formula; symmetry; functional; remark; TO phonon at Γ [cm⁻¹]; experiment
rocksalt MgO; -; AM05; -; 381; zone-centre TO phonon 408 cm⁻¹
sulvanite Cu3VS4; #215; DFT (LDA); the highest polar mode's; 460; -
rocksalt TiN; -; revPBE; -; 493; -
tetragonal Na3PS4; #114; r²SCAN+D3; the highest polar mode's; 565; -